{"formula": "hexagonal LaB₄C₄", "sg": "P6̄m2", "case": "(0001) plane strained biaxially by -1.2%", "xc": "PBEsol", "mean atomic volume [A^3/atom]": 12.5}